compound  space group  case  method  remark  result
NbVRu4Zn2  #123  m/n superlattice, m = 1, n = 1  LDA  doubtful: it includes the strain energy of another functional's geometry  E_form -0.19 eV/atom
Ti2Cd  #139  -  r2SCAN  -  E_form -0.09 eV/atom
LiNbFePb  #216  -  LDA  -  computed band gap 0.71 eV
Rb2AlGaS4  C2  1 + 1 superlattice  PBEsol  -  computed band gap 2.96 eV
LaFe2Sn2  #139  -  SevenNet-l3i5 (machine-learned potential)  -  C11 89.87 GPa; C12 57.31 GPa; C13 73.58 GPa; C33 117.8 GPa; C44 -104.7 GPa; highest Γ-point phonon frequency of the simulation cell 209.7 cm⁻¹
Cu3FeS4  P-43m  -  r2SCAN  -  magnetization M 0.38 Bohr magnetons per atom
CdTiAl2  #123  -  rev-vdW-DF2  -  mean density of states in a window of roughly ±0.4 eV centred on EF 0.395 states/eV per atom
Sc4SbAsS2  R-3m  2 + 2 superlattice  PBEsol  -  computed band gap 0.00 eV
Ta6AgAu  #123  m/n superlattice, m = 1, n = 1  EAM (force field)  -  bulk modulus B 173 GPa
Nb2MoRu4Ag  #123  -  PET-MAD-S 1.6 (machine-learned potential)  -  E_form -0.04 eV/atom
Mo6MgCd  #200  m/n superlattice, m = 1, n = 1  HSE06  -  computed band gap 0.00 eV
Fe2KSe2  #139  -  HSE06  -  computed band gap 0.00 eV